At the DFT (r2SCAN) level, Al on Hf's site next to a vacancy of O in monoclinic HfO2 in P21/c (on the O site with 4 Hf neighbours at a mean 2.20 Å, net spin 0 μB at charge -1 and 1 μB at charge -2) (remark: the pair isn't bound at some charges; one charge would lose its carrier to a band; from an extrapolated curve; such values missed their lab check) shows a relaxation energy in charge state -2, from the equilibrium geometry of charge state -1 of 0.60 eV and a Huang-Rhys parameter for charge state -2, from the relaxed geometry of charge state -1 of 15.
At the DFT (r2SCAN) level, the Cl_{C}-Be_{Si} associate in 4H-SiC (on the hexagonal site of C and the quasi-cubic site of Si, net spin 1 μB at charge 0 and 0 μB at charge -1) (remark: depends on the cell's size; such values missed their lab check) shows a relaxation energy in charge state 0, from the equilibrium geometry of charge state -1 of 0.51 eV, a Huang-Rhys parameter for charge state 0, from the relaxed geometry of charge state -1 of 8.2, an energy of the effective phonon mode at charge 0, 1D configuration coordinate for the 0/-1 transition of 56 meV, a relaxation energy in charge state -1, from the equilibrium geometry of charge state 0 of 0.37 eV, a Huang-Rhys parameter for charge state -1, from the relaxed geometry of charge state 0 of 5.7 and an energy of the effective phonon mode at charge -1, 1D configuration coordinate for the 0/-1 transition of 56 meV.